According to isotropic Eliashberg theory in r2SCAN, trigonal O1 Ti6 [P-31c, no. 163] has a Tc (iso. Eliashberg, r2SCAN, incl. any SOC correction) of 0.9 K.
At the isotropic Eliashberg theory in r2SCAN level, Sc2Zr2N3 [C2/m] shows a Tc (iso. Eliashberg, r2SCAN, incl. any SOC correction) of 0.0 K.
At the isotropic Eliashberg theory in r2SCAN level, orthorhombic B4 V3 [Immm, no. 71] shows a Tc (iso. Eliashberg, r2SCAN, incl. any SOC correction) of 0.0 K.
At the isotropic Eliashberg theory in r2SCAN level, LiMg6Rh2 [P42/mnm] shows a Tc (iso. Eliashberg, r2SCAN, incl. any SOC correction) of 0.0 K.
At the isotropic Eliashberg theory in r2SCAN level, CaRu2As2 [I4/mmm] shows a Tc (iso. Eliashberg, r2SCAN, incl. any SOC correction) of 0.0 K.
According to isotropic Eliashberg theory in r2SCAN, tetragonal In3 Zn1 Zr2 [I-4m2, no. 119] (spin-orbit: if heavy) has a Tc (iso. Eliashberg, r2SCAN, incl. any SOC correction) of 0.0 K.
At the Eliashberg theory (on r2SCAN's linear response, with PBEsol's spin-orbit correction) level, orthorhombic In2 Ir1 La1 [Pbcm, no. 57] (spin-orbit: if heavy) shows a Tc (iso. Eliashberg, r2SCAN, incl. any SOC correction) of 0.0 K, an anisotropic Eliashberg Tc (r2SCAN, with any spin-orbit correction) of 0.0 K, an EPC constant λ (r2SCAN, SOC-corrected where applicable) of 0.37, an ω_log (r2SCAN, with any SOC correction) of 9.2 meV, a r2SCAN electronic specific heat coefficient γ, including any spin-orbit correction of 4.87 mJ/(mol K²) and a λ⟨ω²⟩ of 45.2 meV².
According to isotropic Eliashberg theory in r2SCAN, Heusler ErCu2In has a Tc (iso. Eliashberg, r2SCAN, incl. any SOC correction) of 0.0 K.